Formula & Space group & Method & Shear modulus of elasticity [GPa] & Young's modulus [GPa] \\
\hline
La1 O4 Pa1 & Fd-3m, no. 227 & r²SCAN & 80 & 211 \\